With r²SCAN+rVV10, we obtain for an m-ZrO2 (-101) slab in vacuum (P21/c, 8 cation layers) (with 1 × (O replaced by 2 Cl) on each face per 35 Å² cell) (remark: not checked against measurements; the k-mesh can miss a band edge) a χ (bulk CBM, two-surface average) of 4.86 eV.
With r²SCAN+rVV10, we obtain for a free-standing (100) film of 8 cation layers cut from polar orthorhombic (Pca21) Hf0.5Zr0.5O2 (polar axis c, Hf and Zr in alternate planes, with 2 H2O taken up on each face per 26 Å² cell) (remark: not checked against measurements; sensitive to the arrangement of H; the k-mesh can miss a band edge) a bulk-referenced electron affinity (positive polarization face) of 1.55 eV and a depth of the bulk conduction band minimum below the vacuum level of the negative polar face of 1.98 eV.
Calculations on a free-standing (010) film of 3 cation layers cut from polar orthorhombic (Pca21) HfO2 (polar axis c, bare) with HSE06 on r²SCAN+rVV10 geometries (remark: not checked against measurements; it may have no barrier to the lower form; only metastable; the k-mesh can miss a band edge) yield an electron affinity χ referenced to the bulk CBM on the side with the higher vacuum level of 2.69 eV and an electron affinity measured from the bulk EC to the lower of the two surface vacuum levels of 2.49 eV.